Relaxed structures from a DFT study of P at the coincidence interface of Ru(0001) with Ti(0001)

They can include metastable forms and reference structures, such as a clean host or a free molecule. Learned potentials proposed many of the starting structures, and made any amorphous part.

A slab (PRu96Ti52, net moment 14.4 μB), relaxed in r2SCAN with the first 29 atoms held:
149
Lattice="10.8168 0 0 -5.4084 9.3676 0 0 0 32.56" pbc="T T F"
Ti 4.628 0.299 13.322
Ti 7.493 0.902 13.322
Ti -0.381 1.521 13.312
Ti 2.62 2.539 13.312
Ti 5.489 3.175 13.334
Ti 8.312 3.745 13.309
Ti 0.238 4.629 13.312
Ti 3.227 5.357 13.309
Ti 6.235 6.019 13.253
Ti -1.747 6.795 13.334
Ti 1.174 7.487 13.322
Ti 4.145 8.086 13.334
Ti -3.652 8.955 13.309
Ru 4.827 2.066 15.428
Ru 7.557 2.175 15.438
Ru 6.242 4.485 15.444
Ru -3.258 6.792 15.444
Ru -0.456 6.776 15.428
Ru 2.244 6.795 15.438
Ru 4.903 6.78 15.444
Ru -1.915 9.086 15.438
Ru 3.516 9.214 15.428
Ru 2.104 2.04 15.521
Ru -0.555 2.217 15.521
Ru 0.929 4.432 15.521
Ru 3.573 4.399 15.46
Ru -1.849 4.524 15.46
Ru -4.655 9.133 15.46
Ru 0.826 9.141 15.472
Ti 10.797 0.02 6.503
Ti 2.897 0.751 6.52
Ti 5.81 1.454 6.52
Ti 8.726 2.166 6.519
Ti 0.811 2.898 6.515
Ti 3.718 3.618 6.503
Ti 6.639 4.34 6.503
Ti -1.265 5.056 6.502
Ti 1.629 5.779 6.52
Ti 4.554 6.499 6.502
Ti -3.35 7.225 6.503
Ti -0.439 7.95 6.518
Ti 2.469 8.658 6.52
Ti 4.555 0.257 8.686
Ti 7.474 0.978 8.685
Ti -0.418 1.694 8.686
Ti 2.474 2.433 8.687
Ti 5.383 3.143 8.665
Ti 8.302 3.855 8.665
Ti 0.388 4.567 8.687
Ti 3.309 5.304 8.666
Ti 6.223 6.021 8.663
Ti -1.682 6.732 8.665
Ti 1.229 7.459 8.685
Ti 4.15 8.186 8.665
Ti -3.758 8.904 8.666
Ti 2.891 0.757 11.046
Ti 8.746 2.174 11.046
Ti 3.784 3.637 11.024
Ti 6.673 4.322 11.013
Ti -1.302 5.095 11.026
Ti 1.638 5.761 11.047
Ti 4.537 6.483 11.014
Ti -3.341 7.253 11.013
Ti 5.385 9.328 11.025
Ti 5.821 1.468 11.055
Ti 0.819 2.896 11.072
Ti -0.445 7.942 11.056
Ti 2.49 8.646 11.056
Ru 2.173 0.527 17.628
Ru 4.871 0.537 17.602
Ru 7.577 0.572 17.594
Ru 10.275 0.573 17.624
Ru 0.826 2.897 17.65
Ru 3.522 2.877 17.631
Ru 6.212 2.895 17.605
Ru 8.915 2.915 17.632
Ru -0.505 5.242 17.624
Ru 2.204 5.248 17.631
Ru 4.882 5.237 17.606
Ru 7.587 5.239 17.61
Ru -1.864 7.561 17.599
Ru 0.842 7.58 17.598
Ru 3.538 7.603 17.597
Ru 6.232 7.582 17.608
Ru -0.538 2.122 19.727
Ru 2.178 2.105 19.733
Ru 4.883 2.106 19.703
Ru 7.576 2.123 19.719
Ru -1.88 4.468 19.722
Ru 0.835 4.465 19.73
Ru 3.537 4.454 19.724
Ru 6.236 4.458 19.72
Ru -3.229 6.799 19.714
Ru -0.52 6.805 19.713
Ru 2.185 6.805 19.713
Ru 4.88 6.8 19.714
Ru -4.593 9.135 19.718
Ru -1.877 9.127 19.719
Ru 0.824 9.139 19.717
Ru 3.521 9.145 19.708
Ru 7.584 0.557 21.847
Ru 2.173 0.551 21.854
Ru 4.879 0.556 21.864
Ru 10.288 0.554 21.864
Ru 0.824 2.897 21.869
Ru 3.531 2.895 21.872
Ru 6.225 2.897 21.872
Ru 8.934 2.899 21.875
Ru -0.527 5.239 21.876
Ru 2.18 5.239 21.875
Ru 4.881 5.242 21.854
Ru 7.582 5.239 21.875
Ru -1.88 7.579 21.875
Ru 0.826 7.582 21.869
Ru 3.532 7.584 21.864
Ru 6.231 7.581 21.864
Ru -0.529 2.114 24.008
Ru 2.18 2.113 24.017
Ru 4.881 2.114 23.984
Ru 7.579 2.115 24.014
Ru -1.883 4.458 24.013
Ru 0.828 4.456 24.013
Ru 3.531 4.454 24.018
Ru 6.23 4.455 24.016
Ru -3.234 6.8 24.009
Ru -0.528 6.805 24.009
Ru 2.178 6.801 24.006
Ru 4.88 6.806 24.017
Ru -4.593 9.138 24.016
Ru -1.88 9.144 24.013
Ru 0.823 9.146 24.014
Ru 3.532 9.138 24.013
Ru 2.141 0.535 26.05
Ru 7.618 0.534 26.05
Ru -0.527 5.24 26.049
Ru 4.88 0.42 26.119
Ru 10.288 0.56 26.056
Ru 0.837 2.899 26.058
Ru 8.925 2.902 26.061
Ru 3.414 2.962 26.122
Ru 6.351 2.965 26.12
Ru 2.18 5.225 26.061
Ru 7.581 5.227 26.062
Ru 4.881 5.277 26.051
Ru -1.87 7.592 26.061
Ru 0.815 7.592 26.061
Ru 3.522 7.577 26.056
Ru 6.235 7.579 26.056
P 4.886 2.114 27.653

A slab (PRu95Ti52, net moment 14.4 μB), relaxed in r2SCAN with the first 29 atoms held:
148
Lattice="10.8168 0 0 -5.4084 9.3676 0 0 0 32.56" pbc="T T F"
Ti 4.628 0.299 13.322
Ti 7.493 0.902 13.322
Ti -0.381 1.521 13.312
Ti 2.62 2.539 13.312
Ti 5.489 3.175 13.334
Ti 8.312 3.745 13.309
Ti 0.238 4.629 13.312
Ti 3.227 5.357 13.309
Ti 6.235 6.019 13.253
Ti -1.747 6.795 13.334
Ti 1.174 7.487 13.322
Ti 4.145 8.086 13.334
Ti -3.652 8.955 13.309
Ru 4.827 2.066 15.428
Ru 7.557 2.175 15.438
Ru 6.242 4.485 15.444
Ru -3.258 6.792 15.444
Ru -0.456 6.776 15.428
Ru 2.244 6.795 15.438
Ru 4.903 6.78 15.444
Ru -1.915 9.086 15.438
Ru 3.516 9.214 15.428
Ru 2.104 2.04 15.521
Ru -0.555 2.217 15.521
Ru 0.929 4.432 15.521
Ru 3.573 4.399 15.46
Ru -1.849 4.524 15.46
Ru -4.655 9.133 15.46
Ru 0.826 9.141 15.472
Ti -0.008 0.021 6.501
Ti 2.909 0.752 6.518
Ti 5.821 1.454 6.518
Ti 8.739 2.167 6.516
Ti 0.823 2.898 6.513
Ti 3.73 3.618 6.501
Ti 6.65 4.34 6.501
Ti -1.253 5.055 6.5
Ti 1.642 5.779 6.518
Ti 4.566 6.5 6.5
Ti -3.338 7.225 6.501
Ti -0.427 7.95 6.517
Ti 2.481 8.658 6.517
Ti 4.566 0.257 8.684
Ti 7.483 0.979 8.683
Ti -0.408 1.695 8.685
Ti 2.483 2.434 8.685
Ti 5.391 3.143 8.663
Ti 8.312 3.855 8.663
Ti 0.397 4.567 8.684
Ti 3.319 5.305 8.664
Ti 6.232 6.021 8.661
Ti -1.673 6.732 8.663
Ti 1.24 7.46 8.683
Ti 4.16 8.186 8.663
Ti -3.749 8.904 8.664
Ti 2.897 0.755 11.046
Ti 8.753 2.174 11.047
Ti 3.789 3.637 11.026
Ti 6.678 4.322 11.014
Ti -1.296 5.093 11.024
Ti 1.644 5.76 11.046
Ti 4.542 6.485 11.014
Ti -3.337 7.253 11.013
Ti 5.392 9.329 11.025
Ti 5.826 1.468 11.056
Ti 0.826 2.896 11.073
Ti -0.44 7.94 11.055
Ti 2.496 8.646 11.055
Ru 2.174 0.527 17.633
Ru 4.87 0.54 17.595
Ru 7.579 0.574 17.596
Ru 10.275 0.572 17.627
Ru 3.521 2.876 17.625
Ru 6.21 2.894 17.598
Ru 8.916 2.914 17.63
Ru -0.505 5.241 17.623
Ru 2.203 5.248 17.629
Ru 4.882 5.237 17.608
Ru 7.587 5.241 17.607
Ru -1.866 7.562 17.598
Ru 0.844 7.58 17.609
Ru 3.54 7.603 17.597
Ru 6.231 7.582 17.608
Ru 0.825 2.897 17.651
Ru -0.539 2.12 19.73
Ru 2.18 2.104 19.73
Ru 4.88 2.109 19.708
Ru 7.576 2.123 19.713
Ru -1.879 4.466 19.718
Ru 0.835 4.465 19.733
Ru 3.54 4.45 19.718
Ru 6.235 4.457 19.718
Ru -3.233 6.8 19.714
Ru -0.52 6.803 19.707
Ru 2.188 6.806 19.711
Ru 4.883 6.8 19.714
Ru -4.591 9.136 19.722
Ru -1.878 9.13 19.719
Ru 0.825 9.143 19.708
Ru 3.523 9.145 19.715
Ru 2.181 0.549 21.874
Ru 4.875 0.555 21.853
Ru 7.588 0.56 21.852
Ru 10.284 0.553 21.873
Ru 0.823 2.903 21.868
Ru 3.53 2.897 21.869
Ru 6.228 2.898 21.876
Ru 8.932 2.901 21.869
Ru -0.527 5.234 21.86
Ru 2.181 5.234 21.861
Ru 4.88 5.241 21.876
Ru 7.585 5.239 21.875
Ru -1.885 7.58 21.86
Ru 0.827 7.581 21.865
Ru 3.535 7.586 21.86
Ru 6.233 7.578 21.869
Ru -0.527 2.113 24.011
Ru 2.174 2.114 24.011
Ru 4.877 2.109 24.019
Ru 7.586 2.111 24.018
Ru -1.874 4.46 24.022
Ru 0.825 4.455 24.016
Ru 3.525 4.457 24.022
Ru 6.233 4.458 24.014
Ru -3.231 6.803 24.023
Ru -0.529 6.8 23.977
Ru 2.178 6.798 23.98
Ru 4.878 6.803 24.022
Ru -4.586 9.144 24.012
Ru -1.881 9.141 24.014
Ru 0.825 9.145 23.977
Ru 3.53 9.143 24.011
P 0.818 7.588 25.929
Ru 2.175 0.556 26.06
Ru 4.876 0.588 26.069
Ru 7.59 0.586 26.066
Ru 10.289 0.555 26.062
Ru 0.822 2.894 26.059
Ru 3.521 2.891 26.052
Ru 6.236 2.891 26.058
Ru 8.945 2.895 26.05
Ru -0.552 5.219 26.068
Ru 2.202 5.216 26.069
Ru 4.879 5.241 26.058
Ru 7.588 5.24 26.059
Ru -1.91 7.571 26.068
Ru 3.556 7.567 26.068
Ru 6.231 7.588 26.051
